DFT results

| crystal | space group | functional | result |
|---|---|---|---|
| monoclinic Eu2HgO4 | C2/m | DFT (r2SCAN) | largest atom-resolved magnetic moment 5.95 μB; net magnetization 1.07 T; magnitude of the spin polarization at the Fermi level 100 %; energy change from FM to the most stable non-FM ordering 0.0 meV per magnetic atom |
| monoclinic TlIr5Se8 | C2/m | r2SCAN+rVV10 | magnetization M 0.00 Bohr magnetons per atom |
| tetragonal CsTiF4 | P4/mmm | r2SCAN+U | largest atom-resolved magnetic moment 0.70 μB; net magnetization 0.00 T; energy change from FM to the most stable non-FM ordering -21 meV per magnetic atom |
| trigonal Li2HgSe2 | P3m1 | r2SCAN+rVV10 | magnetization M 0.00 Bohr magnetons per atom |
| Ba2BN2H3 | P3m1 | DFT (r2SCAN) | crystal density 3.49 g/cc; formation energy ΔEcp relative to the most competing phases 197 meV/atom; E_coh per atom 4.05 eV atom⁻¹ |
| orthorhombic Ni3O4 | Cmmm | r2SCAN+U | crystal density 5.75 g/cc; formation energy ΔEcp relative to the most competing phases -3 meV/atom |
| tetragonal MnTaO3F | P41 | r2SCAN+U | enthalpy of formation -2.96 eV atom⁻¹ |
| trigonal K2NaAlAs2O6 | P-3m1 | DFT (r2SCAN) | enthalpy of formation -1.96 eV atom⁻¹ |